First-principles data

AlH(CH3)Cl on Al/Sc-terminated Al3Sc(111)
functional: RPBE//rev-vdW-DF2
remark: the same calculation in rev-vdW-DF2 missed its lab check; some starts fell apart, so it may be short-lived
adsorption energy (negative if bound): -1.02 eV
formation energy (against Al(s), CH4(g), HCl(g) and H2(g)): -1.01 eV

AlMe2(OiPr) adsorbed on β-Si3N4(0001) with 6.0 NH2 and 6.0 NH per nm², coverage 0.67 per nm², intact
functional: RPBE-D3//r2SCAN+rVV10
remark: not checked against measurements; counts from the monomer, though the vapour can be largely dimers
adsorption energy (negative if bound): -1.69 eV

atomic F adsorbed on Mo(110) precovered with 11.6 C per nm², 1.12 nm² cell
functional: RPBE//rev-vdW-DF2
remark: the same calculation in rev-vdW-DF2 missed its lab check on clean surfaces; the surface itself rearranges; the layer rearranges into a lower form than its reference; the search may have missed a lower arrangement of the layer; may include a further rebuilding of the surface
adsorption energy (negative if bound): -5.20 eV
change in adsorption energy from the clean surface (positive if weaker): -0.59 eV

tBuNH2 adsorbed on α-cristobalite SiO2(101) with 2.4 OSiMe3 and 2.4 OH per nm², coverage 0.61 per nm², intact
functional: r2SCAN+rVV10
remark: not checked against measurements; distant slab atoms move, so it may depend on the cell's size; one of several forms of this termination
adsorption energy (negative if bound): -0.73 eV

AlCl3 adsorbed on bare amorphous Al2O3, coverage 0.90 per nm², intact
functional: rev-vdW-DF2//r2SCAN+rVV10
remark: not checked against measurements; partly dissociated, with a bond stretched by over 18%; one small patch, and a learned potential made the glass; counts from the monomer, though the vapour can be largely dimers; a bond of the surface opens
adsorption energy (negative if bound): -3.30 eV

O3 on fluorinated rutile SnO2(110) (4.7 terminal F and 4.7 bridging F per nm²), coverage 0.78 per nm², intact
functional: r2SCAN+rVV10
remark: not checked against measurements; depends on the slab's thickness
adsorption energy (negative if bound): -0.36 eV

H2O2 adsorbed on a free monolayer of MoS2, with one top S in 16 missing, coverage 0.72 per nm², intact
functional: ωB97M-V//r2SCAN+rVV10
remark: not checked against measurements; at best metastable, as a reacted form is lower in r2SCAN+rVV10
adsorption energy (negative if bound): -0.28 eV

TiCl4 adsorbed on GaN(0001), with NH2 on three in four of the top Ga atoms and NH3 on the rest, coverage 0.95 per nm², intact
functional: r2SCAN+rVV10
remark: not checked against measurements; the slab has an unscreened polarization field
adsorption energy (negative if bound): -0.46 eV

MoOCl4 adsorbed on Si-terminated tetragonal MoSi2(112)
functional: rev-vdW-DF2
remark: this method missed its lab check; the surface itself rearranges
adsorption energy (negative if bound): -2.91 eV
formation energy (against Mo(s), HCl(g), H2O(g) and H2(g)): -3.71 eV

SiH4 adsorbed on bare TiN(100), coverage 0.86 per nm², intact
functional: RPBE
remark: the same calculation in r2SCAN+rVV10 missed its lab check
adsorption energy (negative if bound): 0.09 eV

SiH4 adsorbate on a clean amorphous HfO2 substrate, coverage 0.84 per nm², intact
functional: r2SCAN+rVV10
remark: not checked against measurements; one small patch, and a learned potential made the glass; at best metastable, as a reacted form is lower in r2SCAN+rVV10
adsorption energy (negative if bound): -0.87 eV

NH2 on an otherwise clean Cu(111) surface, coverage 1.14 per nm², intact
functional: RPA@PBEsol//r2SCAN+rVV10
adsorption energy (negative if bound): -2.29 eV

SiHMe3 adsorbed on Ge(100)-(2×1), with one H on each dimer atom, coverage 0.78 per nm², intact
functional: ωB97M-V//r2SCAN+rVV10
remark: not checked against measurements
adsorption energy (negative if bound): -0.40 eV

N2H4 adsorbed on Rh(111) precovered with 2.0 CH2CHCH2 per nm², 1.01 nm² cell
functional: RPBE//rev-vdW-DF2
remark: the same calculation in rev-vdW-DF2 missed its lab check on clean surfaces
adsorption energy (negative if bound): -0.40 eV
change in adsorption energy from the clean surface (positive if weaker): 0.19 eV

OH on an otherwise clean Ir(111) surface, coverage 0.98 per nm², intact
functional: r2SCAN+rVV10
remark: this method missed its lab check
adsorption energy (negative if bound): -2.71 eV

SiF4 adsorbed at the (011) face of IrSi with Si termination (axis convention b < a < c)
functional: RPBE//rev-vdW-DF2
remark: the same calculation in rev-vdW-DF2 missed its lab check
adsorption energy (negative if bound): 0.10 eV
formation energy (against HF(g), SiH4(g) and H2(g)): -4.53 eV

Si2H6 adsorbed on Si0.5Ge0.5(100)-(2×1), with one Cl on each dimer atom, coverage 0.82 per nm², intact
functional: rev-vdW-DF2//r2SCAN+rVV10
remark: not checked against measurements; one random arrangement of the alloy; at best metastable, as a reacted form is lower in r2SCAN+rVV10
adsorption energy (negative if bound): -0.22 eV

O2 on Al-terminated RuAl(100)
functional: RPBE//rev-vdW-DF2
remark: the same calculation in rev-vdW-DF2 missed its lab check
adsorption energy (negative if bound): -2.89 eV
formation energy (against H2O(g) and H2(g)): 1.83 eV

RuO4 on H-precovered Ru(0001) (7.9 H/nm²), 1.02 nm² cell
functional: optB88-vdW//rev-vdW-DF2
remark: the same calculation in rev-vdW-DF2 missed its lab check on clean surfaces; an adsorbed state may be short-lived; it may split as it lands
adsorption energy (negative if bound): -4.29 eV

MeOH adsorbed on bare anatase TiO2(101), coverage 0.86 per nm², intact
functional: RPA@PBEsol//r2SCAN+rVV10
adsorption energy (negative if bound): -1.02 eV

Hf(NEtMe)4 adsorbed on bare cubic TaN(100), distorted, coverage 0.65 per nm², intact
functional: r2SCAN+rVV10
remark: this method missed its lab check; the thin slab distorts; the surface is metastable, as it has a lower form
adsorption energy (negative if bound): -3.95 eV

SiCl3OCH(CH3)2 adsorbed on C49 TiSi2(021) with Si termination (a < c < b setting)
functional: rev-vdW-DF2
remark: this method missed its lab check
adsorption energy (negative if bound): -0.55 eV
formation energy (against CH4(g), H2O(g), SiH4(g), HCl(g) and H2(g)): -1.82 eV

GaMe3 adsorbed on fluorinated monoclinic ZrO2(-111), with 18.0 F per nm², coverage 0.75 per nm², intact
functional: ωB97M-V//r2SCAN+rVV10
remark: not checked against measurements; the surface is metastable, as it has a lower form; a bond of the surface opens
adsorption energy (negative if bound): -0.71 eV

SiCl4 on fluorinated β-Ga2O3(010) (2.9 terminal F and 8.7 bridging F per nm²), coverage 0.73 per nm², intact
functional: RPA@PBEsol//r2SCAN+rVV10
remark: not checked against measurements; the surface is metastable, as it has a lower form; at best metastable, as a reacted form is lower in r2SCAN+rVV10
adsorption energy (negative if bound): -0.40 eV